Simulation summary

compound & symmetry & theory & birefringence at 193 nm on HSE06's bands & refractive index at 193 nm on HSE06's bands \\
\hline
Cs$_2$NbF$_6$ & P$\bar{3}$m1, No. 164 & hybrid DFT (HSE06) & 0.015 & 1.67 \\
MnSiO$_3$ (manganese metasilicate) & C2/c, No. 15 & hybrid DFT (HSE06) & 0.037 & 1.94 \\
TlPdF$_6$ & P$\bar{1}$, No. 2 & hybrid DFT (HSE06) & 0.849 & 1.94 \\
LiCuO & I4/mmm, No. 139 & hybrid DFT (HSE06) & 0.331 & 1.46 \\
Sr$_8$Sb$_4$OF$_2$ & I4/mmm, No. 139 & hybrid DFT (HSE06) & 0.491 & 1.34 \\
Li3BiS3 & R-3 & hybrid DFT (HSE06) & 0.254 & 1.13 \\
CsLiCrO4 & P21/c & hybrid DFT (HSE06) & 0.106 & 2.13 \\
Ba2ThTiO6 & P4/mmm & hybrid DFT (HSE06) & 0.070 & 2.13 \\
Gd$_4$O$_4$Se$_3$ & Amm2, No. 38 & hybrid DFT (HSE06) & 1.420 & 2.49 \\
SrMnAsF & P4/nmm & hybrid DFT (HSE06) & 0.402 & 1.95 \\
Sr$_2$AmTiO$_6$ & P4/mmm, No. 123 & hybrid DFT (HSE06) & 0.157 & 2.41 \\
HgCr$_2$O$_4$ (mercury chromite) & Fd$\bar{3}$m, No. 227 & hybrid DFT (HSE06) & 0.000 & 2.27 \\
LiCrSi$_2$O$_6$ pyroxene & C2/c, No. 15 & hybrid DFT (HSE06) & 0.064 & 2.10 \\
GaMoF$_6$ & R$\bar{3}$, No. 148 & hybrid DFT (HSE06) & 0.002 & 1.63 \\
Ba2HfTiO6 & P4/mmm & hybrid DFT (HSE06) & 0.264 & 2.03 \\
NaTl$_2$MoF$_6$ & Fm$\bar{3}$m, No. 225 & hybrid DFT (HSE06) & 0.000 & 2.25 \\